RPBE//rev-vdW-DF2 gives C2H5* on PhEt-covered Mo(110) (1.7 PhEt nm⁻²) (1.75 nm² cell, PhEt: ethylbenzene) (remark: the same calculation in rev-vdW-DF2 missed its lab check on clean surfaces; the search may have missed a lower arrangement of the layer) a ΔE_form (ref. CH4(g) and H2(g)) of 1.60 eV.

r2SCAN+rVV10 predicts that a free-standing GeO2(110) thin film (rutile, P42/mnm, 6 cation layers) (2×1 cell, bare faces, 2 nitrogen in place of oxygen and 1 oxygen vacancy per 36 Å² cell, dopants in the second cation layer) (remark: not checked against measurements) has a change in bond vectors far from the dopant atoms (mean) of 0.01 Å.